Relaxed structures from a DFT study of interstitial Mo in Ga7AlAs8 (F-43m)

They can include metastable forms and reference structures, such as a clean host or a free molecule. Learned potentials proposed many of the starting structures, and made any amorphous part.

A periodic cell (Al4As32Ga28Mo, charge +1, atomic moments summing to 0.8 μB), relaxed in r2SCAN:
65
Lattice="0 11.3396 0 -11.3396 0 0 0 0 11.3396" pbc="T T T"
Ga -8.694 8.642 0.072
As -7.133 7.095 1.315
As -7.129 1.388 1.379
As -1.462 1.417 1.411
As -9.967 4.232 1.39
As -1.453 7.062 1.383
As -4.274 9.92 1.39
As -4.259 4.19 1.472
As -10.046 9.979 1.499
Ga -8.531 0.018 2.843
Ga -5.735 2.781 2.83
Ga -0.028 2.824 2.821
Ga -8.536 5.651 2.769
Ga -2.849 5.668 2.832
Ga -5.689 8.497 2.774
Ga -0.078 8.459 2.843
Ga -2.871 11.33 2.818
As -9.971 1.406 4.249
As -4.293 1.391 4.238
As -7.131 4.237 4.215
As -1.44 4.24 4.235
As -9.954 7.058 4.216
As -4.303 7.066 4.22
As -7.12 9.896 4.212
As -1.474 9.903 4.24
Ga -8.539 2.816 5.642
Ga -2.859 2.815 5.631
Al -5.694 5.625 5.628
Ga -0.039 5.666 5.649
Ga -8.567 8.507 5.622
Ga -2.885 8.48 5.643
Ga -5.726 11.326 5.636
Al -0.055 11.322 5.643
As -4.28 4.222 7.038
As -7.128 7.063 6.991
As -9.971 9.911 7.038
As -7.133 1.393 7.07
As -1.463 1.396 7.06
As -10.003 4.194 7.055
As -1.454 7.077 7.07
As -4.27 9.941 7.052
Ga -8.569 5.566 8.393
Ga -5.64 8.51 8.4
Ga -5.669 2.8 8.451
Ga -0.061 2.786 8.504
Ga -2.864 5.615 8.453
Ga -0.018 8.506 8.473
Ga -8.571 11.306 8.469
Ga -2.856 11.336 8.504
As -9.964 1.387 9.907
As -4.294 1.393 9.91
As -7.092 4.184 9.904
As -1.457 4.228 9.902
As -4.244 7.047 9.908
As -9.956 7.109 9.934
Mo -7.132 7.077 9.872
As -7.166 9.9 9.925
As -1.443 9.903 9.902
Ga -0.067 0.007 11.325
Ga -8.564 2.813 11.33
Ga -2.873 2.816 11.322
Ga -5.578 5.529 11.334
Al -0.03 5.64 11.316
Ga -2.862 8.505 11.333
Al -5.706 11.302 11.319

A periodic cell (Al8As64Ga56Mo, charge +2, atomic moments summing to 1.6 μB), relaxed in r2SCAN:
129
Lattice="-11.3396 0 11.3396 0 11.3396 11.3396 -11.3396 11.3396 0" pbc="T T T"
Ga -0.008 0.006 0.006
Ga -5.661 5.664 0.001
As -1.418 1.426 1.415
As -4.249 4.253 1.419
As -7.081 7.08 1.415
As -9.924 9.915 1.404
Ga -2.836 0.013 2.834
Ga -8.493 5.662 2.835
Ga -5.66 8.493 2.832
Ga -11.32 8.527 2.859
Ga -8.536 11.307 2.861
As -4.251 1.425 4.249
As -1.421 4.253 4.248
As -9.914 7.083 4.248
As -12.753 9.94 4.249
As -7.074 9.919 4.248
As -9.922 12.766 4.249
As -7.079 4.254 4.25
As -4.251 7.08 4.25
Ga -5.664 0.011 5.663
Ga -8.492 2.837 5.661
Ga -2.832 2.836 5.668
Ga -11.337 5.692 5.684
Al -5.666 5.669 5.665
Ga -0.003 5.664 5.661
Ga -14.14 8.535 5.697
Ga -8.498 8.506 5.679
Ga -2.833 8.493 5.66
Al -11.334 11.349 5.674
Ga -5.68 11.349 5.678
Ga -8.499 14.152 5.686
As -7.083 1.42 7.083
As -9.916 4.252 7.078
As -4.252 4.254 7.078
As -12.739 7.106 7.09
As -7.08 7.084 7.079
As -1.417 7.08 7.081
As -15.595 9.932 7.088
As -9.92 9.927 7.079
As -4.25 9.918 7.074
As -7.095 12.742 7.093
As -12.755 12.758 7.081
As -9.921 15.592 7.078
Ga -8.496 0 8.495
Ga -5.661 2.838 8.492
Ga -11.313 2.86 8.529
Ga -14.149 5.7 8.498
Ga -8.5 5.683 8.499
Ga -2.837 5.662 8.493
Ga -17 8.515 8.513
Ga -11.319 8.52 8.512
Ga -5.681 8.505 8.498
Ga -14.164 11.346 8.5
Ga -8.513 11.326 8.512
Ga -2.862 11.307 8.534
Ga -11.339 14.165 8.498
Ga -5.686 14.152 8.496
Ga -8.523 16.992 8.522
Ga -11.341 19.83 8.497
As -9.921 1.407 9.92
As -12.76 4.258 9.92
As -7.078 4.253 9.916
As -15.593 7.085 9.919
As -9.92 7.087 9.919
As -4.25 7.083 9.914
As -18.433 9.916 9.918
As -12.754 9.923 9.916
As -7.081 9.927 9.919
As -1.407 9.915 9.924
As -15.594 12.757 9.915
As -9.918 12.758 9.917
As -4.251 12.766 9.92
As -12.761 15.591 9.916
As -7.078 15.592 9.918
As -9.928 18.424 9.926
Ga -14.174 2.842 11.34
Ga -8.529 2.86 11.312
Al -11.338 5.681 11.336
Ga -5.684 5.692 11.338
Ga -14.161 8.502 11.336
Ga -8.513 8.519 11.319
Ga -2.861 8.526 11.32
Al -16.985 11.307 11.308
Ga -11.321 11.324 11.32
Al -5.676 11.35 11.333
Ga -14.148 14.14 11.325
Ga -8.498 14.166 11.338
Al -11.323 16.98 11.321
Ga -8.497 19.83 11.339
As -7.092 7.106 12.739
As -18.504 12.671 12.679
As -12.738 12.739 12.737
As -12.702 18.479 12.701
As -9.922 4.258 12.758
As -12.754 7.085 12.753
As -15.59 9.916 12.756
As -9.917 9.923 12.754
As -4.25 9.94 12.751
As -7.082 12.758 12.753
As -15.596 15.563 12.766
As -9.917 15.591 12.759
Ga -17.143 14.055 14.047
Ga -8.501 5.7 14.148
Ga -5.698 8.535 14.139
Ga -14.145 11.331 14.144
Ga -11.324 14.139 14.146
Ga -14.101 17.16 14.104
Ga -11.342 2.842 14.173
Ga -14.172 5.673 14.17
Ga -11.338 8.502 14.16
Ga -8.5 11.345 14.163
Ga -5.67 14.176 14.171
As -9.922 7.086 15.593
As -12.758 9.917 15.59
As -7.088 9.932 15.595
As -15.575 12.784 15.575
As -9.916 12.757 15.594
As -18.406 15.592 15.583
Mo -15.561 15.584 15.559
As -12.763 15.565 15.594
As -15.613 18.482 15.612
Ga -8.514 8.515 16.999
Al -11.309 11.306 16.984
Ga -14.041 14.057 17.138
Al -17.062 17.117 17.057
As -9.919 9.916 18.433
As -15.583 15.592 18.401
As -12.679 12.671 18.503
As -18.47 18.454 18.469

A periodic cell (Al8As64Ga56Mo), relaxed in r2SCAN:
129
Lattice="-11.3396 0 11.3396 0 11.3396 11.3396 -11.3396 11.3396 0" pbc="T T T"
As -1.411 1.417 1.412
As -4.25 4.257 1.411
As -7.083 7.089 1.409
As -9.918 9.925 1.416
Ga -2.832 0.001 2.832
Ga -5.665 2.837 2.83
Ga -8.512 11.333 2.85
Ga -11.326 8.52 2.851
As -7.081 4.255 4.248
As -1.411 4.257 4.25
As -4.248 7.088 4.248
As -4.25 1.417 4.25
As -9.914 7.084 4.251
As -12.758 9.926 4.256
As -7.078 9.919 4.251
As -9.921 12.764 4.255
Ga -2.83 2.837 5.665
Ga -11.339 5.677 5.671
Al -5.662 5.669 5.662
Ga -8.497 8.503 5.666
Al -11.336 11.343 5.665
As -7.082 1.415 7.082
As -9.91 4.258 7.079
As -4.248 4.255 7.081
As -12.741 7.095 7.087
As -7.077 7.085 7.077
As -1.408 7.089 7.083
As -15.585 9.918 7.081
As -9.917 9.924 7.075
As -4.251 9.918 7.078
As -7.089 12.747 7.09
As -12.751 12.758 7.078
As -9.911 15.592 7.081
Ga -8.502 0.003 8.501
Ga -11.325 2.858 8.512
Ga -8.495 5.675 8.496
Ga -17.006 8.521 8.516
Ga -11.323 8.509 8.503
Ga -5.666 8.503 8.497
Ga -14.168 11.339 8.491
Ga -8.504 11.329 8.504
Ga -2.851 11.333 8.512
Ga -17.001 14.174 8.498
Ga -11.332 14.176 8.492
Ga -14.167 17.007 8.498
Ga -8.514 17.015 8.514
As -9.919 1.424 9.919
As -12.757 4.263 9.92
As -7.078 4.258 9.911
As -15.584 7.086 9.911
As -9.918 7.082 9.918
As -4.251 7.084 9.913
As -18.422 9.939 9.929
As -12.755 9.918 9.912
As -7.075 9.923 9.918
As -1.416 9.925 9.918
As -15.582 12.754 9.912
As -9.913 12.761 9.913
As -4.255 12.765 9.922
As -12.748 15.589 9.913
As -7.081 15.592 9.911
As -9.932 18.43 9.931
Ga -11.336 0.003 11.335
Ga -14.169 2.839 11.334
Ga -8.513 2.858 11.325
Al -11.336 5.672 11.336
Ga -5.67 5.676 11.339
Ga -19.839 8.509 11.334
Ga -14.169 8.498 11.332
Ga -8.502 8.508 11.324
Ga -2.852 8.52 11.326
Al -16.99 11.341 11.333
Ga -11.319 11.324 11.32
Al -5.665 11.342 11.336
Ga -14.151 14.157 11.328
Ga -8.492 14.176 11.333
Al -11.334 16.997 11.334
As -12.75 7.086 12.749
As -7.086 7.094 12.743
As -15.581 9.921 12.747
As -18.46 12.734 12.726
As -12.733 12.741 12.733
As -15.576 15.584 12.707
As -9.914 15.589 12.748
As -12.727 18.468 12.727
As -9.919 4.263 12.757
As -9.911 9.918 12.755
As -4.256 9.926 12.759
As -7.078 12.758 12.75
Ga -17.052 14.11 14.104
Ga -14.104 17.06 14.105
Ga -11.333 2.839 14.17
Ga -14.169 5.673 14.169
Ga -17 8.505 14.165
Ga -11.332 8.498 14.169
Ga -14.15 11.335 14.15
Ga -8.491 11.339 14.168
Ga -11.328 14.157 14.151
Ga -19.822 17.015 14.166
Ga -8.499 17.007 14.167
Ga -17.009 19.829 14.167
As -9.911 7.086 15.584
As -12.746 9.92 15.581
As -7.081 9.919 15.585
As -15.577 12.713 15.577
As -9.911 12.753 15.582
As -18.419 15.625 15.619
Mo -15.566 15.573 15.568
As -12.706 15.584 15.576
As -15.618 18.427 15.619
Ga -14.165 8.505 17
Ga -8.516 8.521 17.006
Ga -17.01 11.346 17.01
Al -11.334 11.341 16.99
Ga -19.822 14.173 17.009
Ga -8.498 14.173 17.001
Ga -22.668 17.011 17.004
Ga -14.167 19.829 17.01
Ga -17.004 22.674 17.005
Ga -14.104 14.111 17.053
Al -17.067 17.074 17.066
As -9.93 9.939 18.421
As -15.62 15.626 18.42
As -12.727 12.734 18.461
As -18.461 18.47 18.461
Ga -11.334 8.509 19.839
Ga -17.008 14.174 19.822
Ga -14.166 17.015 19.822
Ga -17.004 17.011 22.668

A periodic cell (Al8As64Ga56Mo, charge +1, atomic moments summing to 0.8 μB), relaxed in r2SCAN:
129
Lattice="-11.3396 0 11.3396 0 11.3396 11.3396 -11.3396 11.3396 0" pbc="T T T"
Ga -0.002 -0.001 0.001
As -1.414 1.415 1.414
As -4.249 4.255 1.417
As -7.084 7.091 1.412
As -9.931 9.91 1.414
Ga -2.835 0.003 2.835
Ga -5.666 2.837 2.835
Ga -8.493 5.669 2.835
Ga -11.332 8.511 2.857
Ga -8.536 11.313 2.858
As -1.416 4.256 4.25
As -4.252 1.417 4.253
As -7.081 4.254 4.252
As -9.912 7.086 4.256
As -4.251 7.09 4.251
As -12.758 9.927 4.255
As -7.07 9.932 4.251
As -9.925 12.767 4.255
Ga -8.494 2.835 5.665
Ga -2.834 2.837 5.667
Ga -11.328 5.686 5.691
Al -5.664 5.67 5.665
Ga -14.155 8.505 5.685
Ga -8.491 8.511 5.673
Ga -17.005 11.337 5.666
Al -11.338 11.344 5.669
Ga -8.498 14.167 5.683
As -7.084 1.412 7.085
As -9.911 4.253 7.086
As -4.252 4.254 7.082
As -12.738 7.101 7.095
As -7.078 7.087 7.079
As -1.412 7.091 7.085
As -15.59 9.919 7.085
As -9.919 9.926 7.077
As -4.252 9.931 7.07
As -12.756 12.758 7.078
As -7.095 12.752 7.096
As -9.922 15.595 7.083
Ga -5.664 2.835 8.495
Ga -11.321 2.854 8.521
Ga -14.152 5.683 8.496
Ga -8.496 5.679 8.499
Ga -2.835 5.669 8.495
Ga -17.003 8.508 8.51
Ga -11.32 8.518 8.512
Ga -5.672 8.51 8.493
Ga -14.17 11.343 8.495
Ga -8.51 11.329 8.51
Ga -2.859 11.316 8.533
Ga -11.339 14.17 8.495
Ga -5.683 14.166 8.502
Ga -8.52 17.004 8.521
As -9.922 1.411 9.918
As -12.755 4.257 9.924
As -7.083 4.253 9.914
As -15.585 7.086 9.917
As -9.92 7.081 9.921
As -4.257 7.084 9.914
As -18.423 9.923 9.92
As -12.76 9.922 9.916
As -7.077 9.926 9.92
As -1.416 9.912 9.929
As -15.587 12.758 9.913
As -9.917 12.763 9.917
As -4.254 12.766 9.926
As -12.754 15.593 9.91
As -7.082 15.596 9.922
As -9.933 18.426 9.932
Ga -14.171 2.839 11.341
Ga -8.526 2.855 11.316
Ga -17.001 5.672 11.339
Al -11.339 5.675 11.34
Ga -5.688 5.683 11.335
Ga -14.169 8.506 11.343
Ga -8.512 8.517 11.322
Ga -2.858 8.512 11.331
Al -16.985 11.322 11.316
Ga -11.321 11.325 11.322
Al -5.669 11.344 11.339
Ga -14.147 14.156 11.323
Ga -8.493 14.171 11.338
Al -11.33 16.988 11.331
As -7.095 7.101 12.74
As -18.497 12.683 12.694
As -12.732 12.749 12.734
As -15.604 15.564 12.721
As -12.727 18.454 12.725
As -9.922 4.257 12.757
As -12.754 7.087 12.754
As -15.584 9.933 12.762
As -9.916 9.922 12.76
As -4.254 9.928 12.759
As -7.078 12.758 12.756
As -9.907 15.593 12.752
Ga -17.139 14.115 14.028
Ga -11.315 14.154 14.145
Ga -14.108 17.075 14.117
Ga -11.341 2.839 14.171
Ga -14.173 5.675 14.173
Ga -8.493 5.682 14.155
Ga -17.001 8.505 14.17
Ga -11.343 8.505 14.169
Ga -5.685 8.507 14.155
Ga -8.493 11.341 14.17
Ga -14.159 11.367 14.159
As -9.917 7.085 15.586
As -12.762 9.933 15.585
As -7.084 9.919 15.591
As -15.585 12.819 15.577
As -9.91 12.757 15.588
As -18.417 15.593 15.593
Mo -15.564 15.556 15.564
As -12.704 15.57 15.597
As -15.619 18.449 15.618
Ga -11.339 5.672 17.003
Ga -14.169 8.505 17.002
Ga -8.512 8.51 17.003
Al -11.318 11.325 16.986
Ga -17.008 11.375 17.007
Ga -14.03 14.135 17.13
Al -17.057 17.069 17.062
As -9.922 9.925 18.423
As -15.598 15.599 18.427
As -12.704 12.69 18.487
As -18.461 18.448 18.458
Ga -22.674 19.844 19.841
Ga -19.839 22.675 19.839
Ga -19.841 19.842 22.674

A periodic cell (Al8As64Ga56Mo, charge +3, atomic moments summing to 2.5 μB), relaxed in r2SCAN:
129
Lattice="-11.3396 0 11.3396 0 11.3396 11.3396 -11.3396 11.3396 0" pbc="T T T"
Ga -0.008 0.005 0.01
Ga -2.835 2.836 0.007
Ga -5.66 5.66 0.011
Ga -8.493 8.492 0.006
As -1.419 1.418 1.421
As -4.247 4.247 1.423
As -7.08 7.079 1.418
As -9.919 9.919 1.407
Ga -2.837 0.004 2.838
Ga -5.667 2.833 2.836
Ga -0.005 2.836 2.837
Ga -8.488 5.658 2.838
Ga -2.833 5.667 2.835
Ga -5.658 8.486 2.836
Ga -11.309 8.533 2.865
Ga -8.534 11.309 2.865
As -1.42 4.248 4.249
As -9.912 7.08 4.247
As -7.079 9.911 4.246
As -4.249 1.419 4.25
As -7.077 4.25 4.253
As -4.25 7.076 4.252
As -12.759 9.926 4.253
As -9.926 12.76 4.253
Ga -5.661 0.007 5.663
Ga -8.487 2.834 5.661
Ga -2.834 2.834 5.669
Ga -11.319 5.699 5.702
Al -5.665 5.665 5.666
Ga -0.008 5.661 5.662
Ga -14.142 8.51 5.7
Ga -8.499 8.5 5.685
Ga -2.834 8.486 5.661
Al -11.338 11.34 5.684
Ga -5.7 11.32 5.702
Ga -8.51 14.141 5.701
As -7.08 1.415 7.082
As -9.912 4.244 7.082
As -4.252 4.25 7.078
As -12.738 7.098 7.099
As -7.079 7.08 7.08
As -1.416 7.079 7.083
As -15.594 9.922 7.082
As -9.92 9.92 7.085
As -4.244 9.911 7.081
As -7.098 12.738 7.1
As -12.756 12.758 7.082
As -9.923 15.594 7.081
Ga -8.493 0.001 8.495
Ga -5.659 2.835 8.489
Ga -11.308 2.861 8.537
Ga -14.14 5.7 8.514
Ga -8.499 5.685 8.5
Ga -2.837 5.658 8.489
Ga -16.988 8.532 8.534
Ga -11.319 8.517 8.518
Ga -5.684 8.5 8.5
Ga -0.003 8.492 8.495
Ga -14.157 11.34 8.498
Ga -8.517 11.318 8.518
Ga -2.863 11.308 8.536
Ga -5.699 14.141 8.512
Ga -11.338 14.158 8.5
Ga -8.532 16.986 8.534
As -9.921 1.402 9.923
As -7.081 4.245 9.913
As -12.758 4.251 9.928
As -15.594 7.081 9.926
As -9.919 7.085 9.921
As -4.246 7.08 9.913
As -18.435 9.924 9.928
As -12.754 9.919 9.919
As -7.084 9.919 9.921
As -1.405 9.92 9.921
As -15.592 12.757 9.914
As -9.919 12.753 9.92
As -4.251 12.76 9.928
As -12.758 15.592 9.913
As -7.079 15.594 9.925
As -9.924 18.433 9.926
Ga -8.534 2.862 11.31
Al -11.338 5.684 11.34
Ga -5.699 5.699 11.321
Ga -14.157 8.498 11.34
Ga -8.516 8.516 11.321
Ga -2.863 8.533 11.31
Al -16.977 11.309 11.31
Ga -11.319 11.318 11.321
Al -5.683 11.34 11.34
Ga -14.134 14.133 11.316
Ga -8.499 14.158 11.34
Al -11.31 16.976 11.311
As -7.097 7.097 12.74
As -18.504 12.672 12.675
As -12.737 12.737 12.738
As -12.673 18.503 12.675
As -9.926 4.251 12.759
As -12.756 7.081 12.758
As -15.592 9.912 12.758
As -9.917 9.919 12.756
As -4.251 9.926 12.76
As -7.081 12.758 12.757
As -15.586 15.585 12.764
As -9.912 15.592 12.759
Ga -17.137 14.038 14.045
Ga -14.041 17.135 14.044
Ga -8.512 5.7 14.142
Ga -5.699 8.511 14.143
Ga -14.132 11.313 14.134
Ga -11.314 14.133 14.135
Ga -11.338 8.498 14.159
Ga -8.497 11.339 14.159
As -9.923 7.081 15.596
As -12.757 9.912 15.594
As -7.081 9.922 15.596
As -15.585 12.758 15.588
As -9.912 12.757 15.594
As -18.394 15.599 15.598
Mo -15.572 15.568 15.574
As -12.761 15.585 15.588
As -15.598 18.392 15.599
Ga -8.533 8.532 16.99
Al -11.308 11.309 16.978
Ga -14.041 14.04 17.14
Al -17.128 17.127 17.131
As -9.926 9.925 18.437
As -15.596 15.599 18.397
As -12.673 12.672 18.506
As -18.503 18.501 18.504

A periodic cell (Al8As64Ga56Mo, charge +2, atomic moments summing to 1.6 μB), relaxed in r2SCAN:
129
Lattice="-11.3396 0 11.3396 0 11.3396 11.3396 -11.3396 11.3396 0" pbc="T T T"
Ga -5.658 5.683 0.023
As -1.413 1.417 1.414
As -4.242 4.254 1.414
As -7.088 7.094 1.417
As -9.921 9.926 1.412
Ga -11.338 8.514 2.828
Ga -14.165 11.338 2.828
Ga -5.645 2.869 2.868
Ga -8.475 5.68 2.86
As -1.414 4.251 4.248
As -9.92 7.093 4.246
As -4.247 7.093 4.248
As -7.087 9.927 4.249
As -9.918 12.759 4.242
As -4.24 1.416 4.251
As -7.069 4.267 4.261
As -12.748 9.928 4.251
Ga -8.482 2.851 5.652
Ga -2.834 2.85 5.669
Ga -11.311 5.697 5.696
Al -5.658 5.691 5.673
Ga -14.165 8.511 5.658
Ga -8.493 8.509 5.667
Ga -2.838 8.5 5.67
Ga -16.983 11.366 5.694
Al -11.335 11.352 5.657
As -7.09 1.421 7.086
As -9.916 4.245 7.082
As -4.255 4.263 7.077
As -12.768 7.082 7.087
As -7.082 7.091 7.082
As -1.417 7.091 7.083
As -15.596 9.908 7.085
As -9.927 9.928 7.073
As -4.248 9.921 7.079
As -12.759 12.756 7.077
As -7.088 12.757 7.08
As -9.923 15.591 7.076
Ga -8.506 0 8.505
Ga -11.335 2.833 8.506
Ga -5.664 2.852 8.5
Ga -8.489 5.673 8.5
Ga -2.842 5.678 8.489
Ga -17.024 8.509 8.516
Ga -11.312 8.476 8.474
Ga -5.66 8.499 8.49
Ga -8.471 11.302 8.486
Ga -14.205 11.366 8.473
Ga -11.378 14.207 8.484
As -12.84 9.842 9.846
As -9.918 1.419 9.919
As -12.743 4.249 9.929
As -7.085 4.254 9.921
As -15.6 7.075 9.912
As -9.914 7.091 9.925
As -4.248 7.091 9.911
As -18.427 9.933 9.929
As -7.069 9.918 9.914
As -1.415 9.926 9.921
As -9.945 12.736 9.889
As -15.588 12.764 9.923
As -4.241 12.756 9.919
As -12.762 15.609 9.912
As -7.057 15.628 9.888
As -9.923 18.434 9.921
Ga -11.447 11.232 11.171
Ga -11.336 0.004 11.336
Ga -14.165 2.833 11.338
Ga -8.504 2.837 11.339
Al -11.333 5.674 11.339
Ga -5.665 5.675 11.323
Ga -19.845 8.512 11.337
Ga -8.48 8.517 11.318
Ga -2.833 8.508 11.328
Al -5.647 11.314 11.308
Al -17.011 11.353 11.338
Ga -14.159 14.193 11.318
Ga -8.416 14.233 11.268
Al -11.37 17.03 11.313
Ga -14.211 8.472 11.366
As -9.924 4.254 12.748
As -15.59 15.587 12.749
As -12.75 7.089 12.754
As -7.091 7.086 12.752
As -15.595 9.935 12.752
As -4.247 9.924 12.75
As -9.933 9.965 12.752
As -7.029 12.734 12.776
As -18.428 12.759 12.753
As -12.709 12.756 12.761
Mo -9.915 12.76 12.757
As -9.954 15.62 12.773
As -12.757 18.435 12.755
Ga -14.204 17.04 14.146
Ga -16.98 19.819 14.148
Ga -11.334 2.837 14.168
Ga -14.168 5.675 14.182
Ga -8.506 5.661 14.166
Ga -17.004 8.513 14.182
Ga -11.363 8.512 14.191
Ga -19.842 11.343 14.169
Ga -14.165 11.317 14.19
Ga -17.014 14.174 14.167
Ga -8.333 11.239 14.257
Ga -11.456 14.34 14.279
As -9.932 12.764 15.541
As -9.92 7.089 15.579
As -12.757 9.92 15.601
As -15.588 12.757 15.578
As -18.427 15.589 15.585
As -15.594 18.426 15.602
As -7.021 9.847 15.668
As -12.841 15.668 15.674
Ga -11.35 5.676 17.001
Ga -17.004 11.333 17.002
Al -11.357 11.333 16.996
Ga -14.21 14.148 17.045
Ga -19.846 14.172 16.997
Al -17.021 17.003 17.002
Ga -19.871 19.813 17.043
As -9.928 9.936 18.417
As -12.747 12.757 18.423
As -15.607 15.599 18.432
As -18.422 18.417 18.434
Ga -11.347 8.512 19.839
Ga -14.168 11.332 19.837
Ga -16.995 14.152 19.834
Ga -19.87 17.024 19.83
Ga -14.168 16.991 19.853

A periodic cell (Al4As32Ga28Mo, charge +3, net moment 3 μB), relaxed in HSE06:
65
Lattice="0 11.3396 0 -11.3396 0 0 0 0 11.3396" pbc="T T T"
As -7.196 1.335 1.329
As -1.333 7.193 1.313
As -1.409 1.416 1.391
As -4.261 4.249 1.44
As -9.928 4.264 1.425
As -7.105 7.11 1.388
As -9.93 9.934 1.397
As -4.262 9.931 1.426
Ga -5.818 2.706 2.677
Ga -2.705 5.836 2.684
Ga -2.811 0.013 2.793
Ga -0.004 2.814 2.797
Ga -8.5 5.707 2.797
Ga -11.312 8.545 2.846
Ga -5.699 8.501 2.801
Ga -8.548 11.315 2.859
As -4.261 1.455 4.238
Mo -4.25 4.244 4.223
As -7.051 4.264 4.248
As -1.462 4.253 4.238
As -9.929 7.075 4.243
As -7.074 9.926 4.245
As -1.442 9.928 4.24
As -9.936 1.435 4.253
As -4.285 7.04 4.267
Ga -8.539 8.538 5.643
Al -11.333 11.318 5.646
Ga -5.703 0.014 5.685
Ga -8.502 2.817 5.683
Ga -0.014 5.701 5.681
Ga -2.819 8.503 5.681
Ga -2.697 2.708 5.791
Al -5.817 5.799 5.795
As -4.267 4.266 7.027
As -7.112 1.407 7.092
As -9.928 4.261 7.06
As -1.408 7.111 7.085
As -9.932 9.932 7.075
As -4.266 9.923 7.061
As -1.351 1.337 7.172
As -7.187 7.173 7.163
Ga -5.7 2.817 8.48
Ga -11.319 2.865 8.52
Ga -8.546 5.662 8.528
Ga -2.816 5.706 8.478
Ga -11.334 8.524 8.501
Ga -5.672 8.538 8.52
Ga -8.529 11.336 8.504
Ga -2.88 11.317 8.527
As -9.93 1.424 9.914
As -4.275 1.436 9.918
As -7.075 4.261 9.909
As -1.443 4.262 9.906
As -9.941 7.099 9.919
As -4.262 7.077 9.903
As -7.103 9.936 9.912
As -1.422 9.93 9.91
Ga 0 0.001 11.316
Ga -2.815 2.813 11.323
Ga -8.54 2.869 11.299
Al -11.325 5.652 11.304
Ga -5.7 5.703 11.333
Ga -8.522 8.523 11.314
Ga -2.871 8.544 11.294
Al -5.669 11.317 11.312

A periodic cell (Al4As32Ga28Mo, charge +2, net moment 2 μB), relaxed in HSE06:
65
Lattice="0 11.3396 0 -11.3396 0 0 0 0 11.3396" pbc="T T T"
As -7.197 1.331 1.338
As -1.413 1.421 1.391
As -4.28 4.229 1.401
As -9.919 4.266 1.426
As -7.097 7.111 1.388
As -1.385 7.138 1.366
As -9.938 9.925 1.407
As -4.257 9.94 1.416
Ga -5.792 2.722 2.652
Ga -2.828 0.032 2.806
Ga -11.337 2.815 2.801
Ga -8.48 5.698 2.812
Ga -2.782 5.79 2.762
Ga -11.334 8.525 2.843
Ga -5.701 8.524 2.798
Ga -8.555 11.313 2.866
As -4.257 1.483 4.237
As -7.026 4.259 4.24
Mo -4.241 4.263 4.221
As -9.92 7.081 4.239
As -1.438 9.941 4.236
As -9.935 1.435 4.26
As -1.42 4.232 4.257
As -4.303 7.121 4.282
As -7.083 9.932 4.251
Ga -5.688 0.033 5.665
Ga -8.486 2.829 5.666
Ga -0.007 5.7 5.674
Al -5.77 5.825 5.749
Ga -8.528 8.529 5.655
Ga -2.818 8.524 5.68
Al -11.333 11.321 5.653
Ga -2.67 2.722 5.767
As -4.26 4.259 7.003
As -7.105 1.413 7.085
As -9.926 4.256 7.057
As -1.411 7.11 7.079
As -9.931 9.93 7.081
As -4.272 9.933 7.062
As -1.361 1.33 7.176
As -7.179 7.14 7.158
Ga -5.687 2.832 8.464
Ga -11.323 2.86 8.515
Ga -8.553 5.655 8.532
Ga -2.833 5.697 8.46
Ga -11.337 8.518 8.504
Ga -5.677 8.529 8.508
Ga -8.52 11.338 8.501
Ga -2.886 11.311 8.535
As -9.932 1.418 9.911
As -4.281 1.436 9.912
As -7.078 4.256 9.906
As -1.445 4.265 9.898
As -9.952 7.088 9.93
As -4.26 7.084 9.9
As -7.102 9.928 9.912
As -1.424 9.924 9.916
Ga -0.003 -0.001 11.322
Ga -2.823 2.815 11.315
Ga -8.537 2.861 11.301
Al -0.006 5.65 11.325
Ga -5.693 5.699 11.325
Ga -8.526 8.517 11.318
Ga -2.861 8.526 11.313
Al -5.674 11.321 11.311

A periodic cell (Al4As32Ga28Mo, charge +1, net moment 1 μB), relaxed in HSE06:
65
Lattice="0 11.3396 0 -11.3396 0 0 0 0 11.3396" pbc="T T T"
As -7.173 1.345 1.354
As -1.416 1.428 1.397
As -4.269 4.233 1.381
As -9.923 4.263 1.411
As -7.1 7.109 1.391
As -1.396 7.126 1.376
As -9.944 9.922 1.406
As -4.258 9.937 1.424
Ga -5.809 2.791 2.673
Ga -2.837 0.042 2.817
Ga -11.336 2.827 2.808
Ga -8.496 5.692 2.806
Ga -2.789 5.752 2.768
Ga -5.694 8.512 2.812
Ga -0.002 8.518 2.845
Ga -8.546 11.314 2.858
As -4.246 1.511 4.228
Mo -4.238 4.249 4.216
As -1.403 4.236 4.249
As -7.084 4.266 4.24
As -9.927 7.079 4.244
As -1.442 9.938 4.237
As -9.934 1.427 4.256
As -4.296 7.11 4.276
As -7.078 9.937 4.253
Ga -5.668 0.055 5.647
Al -11.337 11.321 5.649
Ga -8.502 2.836 5.67
Al -5.744 5.739 5.719
Ga -0.017 5.684 5.675
Ga -8.514 8.515 5.653
Ga -2.831 8.514 5.672
Ga -2.69 2.79 5.787
As -7.1 1.42 7.079
As -9.931 4.259 7.07
As -4.26 4.267 7.057
As -7.141 7.117 7.122
As -1.414 7.111 7.08
As -9.923 9.926 7.073
As -4.272 9.938 7.058
As -1.374 1.342 7.154
Ga -8.514 0.001 8.493
Ga -5.69 2.839 8.478
Ga -11.329 2.853 8.51
Ga -8.539 5.669 8.517
Ga -2.827 5.69 8.473
Ga -11.337 8.519 8.5
Ga -5.673 8.516 8.495
Ga -2.88 11.314 8.528
As -9.931 1.416 9.911
As -4.28 1.429 9.912
As -7.09 4.26 9.909
As -1.431 4.263 9.903
As -9.947 7.092 9.928
As -4.263 7.079 9.905
As -7.095 9.927 9.904
As -1.427 9.918 9.92
Ga -0.01 0.003 11.326
Ga -2.828 2.825 11.315
Ga -8.53 2.854 11.307
Ga -5.694 5.684 11.334
Al -0.006 5.656 11.325
Ga -8.521 8.521 11.319
Ga -2.865 8.518 11.322
Al -5.67 11.32 11.317
